Calculated properties

## Si dangling bond with two C back-bonds and one N back-bond near the nitridated SiO₂/4H-SiC(11-20) interface, 0.6 Å into the 4H-SiC from interface 1, total charge 0, reaction: Si• + H2 → Si-H + H
LC-ωPBE results
remark: one path at one site in one model; the same calculation in HSE06 missed its lab check
activation energy of the forward reaction: 0.53 eV
E_TS − E_FS: 0.09 eV
ΔE = E_final − E_initial: 0.44 eV

## onefold-coordinated O dangling bond (one Si neighbour) near the interface of SiO₂ on Si(001), model 2, 3.4 Å into the amorphous SiO2 from interface 2, total charge 0, reaction: O-H + H′2 → O-H′ + HH′
r2SCAN+rVV10 results
remark: one path at one site in one model; the same calculation in HSE06 missed its lab check
activation energy of the forward reaction: 2.53 eV
E_TS − E_FS: 2.57 eV
ΔE = E_final − E_initial: -0.04 eV